Computed values

## a-InGaZnO₄ cooled at a rate of 3 × 10¹² K/s, O atom (neighbours Zn at 1.84 Å (which has 4 O), Ga at 1.88 Å (5 O), In at 2.14 Å (6 O); 2.32 Å from the defect) at an O vacancy (charge 0; the missing O was bonded to 1 In, 1 Ga and 2 Zn; nearest metals Ga at 1.6 Å, Zn at 1.9 Å, Zn at 2.5 Å, In at 2.5 Å and Ga at 3.5 Å)
HSE06 on r2SCAN geometries results
remark: such values missed their lab check; a learned potential made the glass
¹⁷O QCC (C_Q): -2.85 MHz
η (EFG): 0.77